Within r²SCAN, Au4 Hf1 in No. 87 (under uniaxial strain of +1% in the [001] direction) is found to have a lowest q = 0 optical phonon frequency ν$_{opt}$ (minus sign if imaginary) of 71.65 1/cm.

Within GGA-PBEsol, Al2 Fe3 Si1 in No. 123 (remark: doubtful: it relaxed to a cell whose proportions differ from the given one's by over 8%) is found to have a lowest q = 0 optical phonon frequency ν$_{opt}$ (minus sign if imaginary) of 174.2 1/cm.

Within GGA-PBEsol, InGa2Al3Sb6 in P3m1 (-1% biaxial strain in the (11-20) plane) is found to have a lowest q = 0 optical phonon frequency ν$_{opt}$ (minus sign if imaginary) of 26.51 1/cm.

Within WC, Br2 Cd1 Cl2 Cs2 in No. 139 is found to have a lowest q = 0 optical phonon frequency ν$_{opt}$ (minus sign if imaginary) of 38.55 1/cm.

Experimentally, BN (hexagonal, P63/mmc) at ambient pressure has a thermal conductivity of 60 W/(m K) (ceramic) and a thermal conductivity of 400 W/(m K) (in the basal plane, 298 K, bulk, approximate). hexagonal BN (under 2 GPa pressure) was studied in r2SCAN+rVV10, where its lowest q = 0 optical phonon frequency ν$_{opt}$ (minus sign if imaginary) equals 66.38 1/cm, its average lattice thermal conductivity at 300 K equals 280.8 W/m-K, its κ$_L$ perpendicular to c at 300 K equals 414.9 W/m-K and its mean phonon thermal conductivity κ$_{ph}$ at 300 K, excluding phonon-isotope scattering equals 350.3 W/m-K.

ordered MgSe$_{0.5}$Te$_{0.5}$ in No. 166 (under uniaxial strain of +1% in the [1$\bar{1}$00] direction) was studied in PET-OMat-S (machine-learned potential), where its lowest q = 0 optical phonon frequency ν$_{opt}$ (minus sign if imaginary) equals 67.06 1/cm, its average lattice thermal conductivity at 300 K equals 2.002 W/m-K, its κ$_L$ perpendicular to c at 300 K equals 1.901 W/m-K, its κ$_L$ along the c axis at 300 K equals 2.205 W/m-K and its mean phonon thermal conductivity κ$_{ph}$ at 300 K, excluding phonon-isotope scattering equals 2.021 W/m-K.

C2 Ni1 Sc1 in No. 38 was studied in HSE06, where its lowest q = 0 optical phonon frequency ν$_{opt}$ (minus sign if imaginary) equals 218.8 1/cm.

stannite-type Cu2HgSnTe4 was studied in MACE-MPA-0 (machine-learned potential), where its lowest q = 0 optical phonon frequency ν$_{opt}$ (minus sign if imaginary) equals 38.79 1/cm.